{"formula": "(In, La)-codoped w-AlN with In on 12.5% and La on 12.5% of cation sites", "case": "stress-free, Al36In6La6N48 SQS supercell, one configuration", "xc": "r2SCAN", "remark": "not checked against measurements", "lattice constant a [Å]": 3.267, "lattice constant c [Å]": 5.222}
{"formula": "Gd-doped zinc-blende AlN (8.33% of cations replaced)", "case": "stress-free, Al44Gd4N48 SQS supercell, one configuration", "xc": "r2SCAN", "remark": "not checked against measurements", "lattice constant a [Å]": 4.449}
{"formula": "coherent, periodic (001) multilayer of perovskite-phase SrTiO3 and BaTiO3", "case": "2 and 2 cation planes in turn, stress-free, space group Cm, pseudocubic axes a ≤ b", "xc": "LDA", "remark": "not checked against measurements; its symmetry isn't settled", "lattice constant a [Å]": 3.902, "lattice constant b [Å]": 3.902, "lattice constant c [Å]": 3.903, "volume per formula unit [Å³]": 59.41, "mean bond angle at the anions that join octahedra [degrees]": 175.6}
{"formula": "rutile TiO2", "case": "(100) film strained 25% of the way to the lattice of MoO2, space group C2, the ideal rutile cell's axes", "xc": "PBEsol", "remark": "not checked against measurements; its symmetry isn't settled", "lattice constant a [Å]": 4.586, "lattice constant b [Å]": 4.656, "lattice constant c [Å]": 2.898, "volume per formula unit [Å³]": 30.94}
{"formula": "Pca2₁ ZrO2 with 6.25% Ba on cation sites, compensated by vacancies on 3.12% of O sites", "case": "(111) film, -2% biaxial strain, one Zr30Ba2O62 SQS", "xc": "r2SCAN", "remark": "not checked against measurements", "lattice constant a [Å]": 5.294, "lattice constant b [Å]": 5.039, "lattice constant c [Å]": 5.131}
{"formula": "GaN in the flat-layer P6_3/mmc-type hexagonal structure (planarity imposed), 33.3% of cation sites occupied by Sc", "case": "film constrained in plane to the (0001) net of the wurtzite phase, equibiaxial strain -2%, alloy modeled by one Ga32Sc16N48 SQS", "xc": "r2SCAN+rVV10", "remark": "not checked against measurements", "lattice constant a [Å]": 3.233, "lattice constant c [Å]": 5.045}
{"formula": "perovskite SrTiO3 with 1 C for Ti in 4 formula units", "case": "stress-free, space group P1, pseudocubic axes a ≤ b ≤ c", "xc": "r2SCAN+rVV10", "remark": "not checked against measurements", "lattice constant a [Å]": 3.908, "lattice constant b [Å]": 3.928, "lattice constant c [Å]": 3.937, "volume per formula unit [Å³]": 60.35, "mean bond angle at the anions that join octahedra [degrees]": 159.8, "largest deviation of a cell angle from 90° [degrees]": 2.1}
{"formula": "wurtzite AlN with Zn on 25% of the cation sites and Ta on 12.5% of the cation sites", "case": "stress-free, one quasi-random Al30Zn12Ta6N48 cell", "xc": "r2SCAN", "remark": "not checked against measurements", "lattice constant a [Å]": 3.193, "lattice constant c [Å]": 5.088}
{"formula": "indium-doped Ga0.75Sc0.25N, rocksalt phase, doping level 8.33% of cation sites", "case": "stress-free, Ga32Sc12In4N48 SQS supercell, one configuration", "xc": "r2SCAN+rVV10", "remark": "not checked against measurements", "lattice constant a [Å]": 4.329}
{"formula": "In-doped zinc-blende Al0.83Sc0.17N (12.5% of cations replaced)", "case": "stress-free, Al34Sc8In6N48 SQS supercell, one configuration", "xc": "LDA", "remark": "not checked against measurements", "lattice constant a [Å]": 4.490}
{"formula": "Pca2₁ Hf0.5Zr0.5O2 with 9.38% Zn on cation sites, compensated by vacancies on 4.69% of O sites", "case": "stress-free, Zr15Hf14Zn3O61 SQS supercell, one configuration", "xc": "r2SCAN+rVV10", "remark": "not checked against measurements", "lattice constant a [Å]": 5.206, "lattice constant b [Å]": 5.041, "lattice constant c [Å]": 5.073}
{"formula": "Si-doped o-HfO2 (Pca2₁) at 6.25% of the cation sites, with the dopants layered in successive adjacent cation planes perpendicular to b", "case": "unstrained Hf30Si2O64 supercell", "xc": "r2SCAN+rVV10", "remark": "not checked against measurements", "lattice constant a [Å]": 5.253, "lattice constant b [Å]": 4.994, "lattice constant c [Å]": 5.026}